monoclinic Sr₃Cu₂In₄ (C2/m, No. 12) / PET-MAD-S 1.6 (machine-learned potential) (remark: without LO-TO splitting) / maximum zone-center phonon frequency (no LO-TO splitting) 154 cm⁻¹
tetragonal MgPtIn (I4mm, No. 107) / DFT (PBEsol) (remark: without LO-TO splitting) / maximum zone-center phonon frequency (no LO-TO splitting) 295 cm⁻¹
orthorhombic YNiCu (Pmma, No. 51) / MACE-MPA-0 (machine-learned potential) (remark: without LO-TO splitting) / maximum zone-center phonon frequency (no LO-TO splitting) 221 cm⁻¹
monoclinic ScZrCoSi₂ (C2/m, No. 12) / DFT (PBEsol) (remark: without LO-TO splitting) / maximum zone-center phonon frequency (no LO-TO splitting) 422 cm⁻¹